First-principles data

Q: What does r2SCAN+rVV10 give for the etch step (*Si)SiF3 + HCl(g) → *SiH + SiClF3(g) (HCl breaking the last Si-Si back bond) on (111)-oriented silicon in which every top surface atom carries one H atom (1.15 nm² cell)?
A: The new Si-H bond length in the product is 1.49 Å.